Q: What does r²SCAN give for NaLiBa$_2$Nb$_4$O$_{12}$ [#139] (remark: doubtful: the cell and its end members may not have kept one structure)?
A: The enthalpy of mixing ΔH$_{mix}$ from the P4/mmm end members NaBaNb$_2$O$_6$ and LiBaNb$_2$O$_6$ is -0.275 meV per atom.